Simulation summary

monoclinic Cu2ZrTe3 (space group C2/m), at a pressure of 8 GPa / r2SCAN-L / density of states within about 0.4 eV of the Fermi energy: 0.139 states/eV per atom